MACE-MPA-0+D3(BJ) (machine-learned potential) gives HfPtS4 (#10) (under uniaxial strain of +1.6% in the [001] direction, other dimensions fixed) an energy difference ΔE with respect to the unstrained lattice of 1.601 meV atom⁻¹ and a uniaxial stress σ (positive in tension) of 1.558 GPa. SevenNet-0 (machine-learned potential) predicts that EuTiO3 (Pm-3m) (+1.2% biaxial strain in the (110) plane) has an energy difference ΔE with respect to the unstrained lattice of 3.503 meV atom⁻¹ and an average in-plane stress (σ_xx + σ_yy)/2 (tensile > 0) of 3.776 GPa. revPBE+D3(BJ) gives Sn2CSi5 (#35) (-0.75% [010] uniaxial strain) an energy difference ΔE with respect to the unstrained lattice of 0.531 meV atom⁻¹ and a uniaxial stress σ (positive in tension) of -1.075 GPa. SevenNet-l3i5 (machine-learned potential) predicts that Cd2SSe (#160) (under +5.4% shear between [11-20] and [0001]) has an energy difference ΔE with respect to the unstrained lattice of 3.363 meV atom⁻¹ and a σ_shear of 0.703 GPa.